Calculated properties

We ran DD-PBE0 on N in place of O at the (-111) twin boundary in m-HfO2 (q = -1, 1 solute atom per 1.32 nm²) (remark: not checked against measurements; no finite-size charge correction; the two grains differ in potential) and found that its segregation energy at the most stable site, relative to a substitutional site in bulk HfO2 (negative = favorable segregation) is -0.17 eV.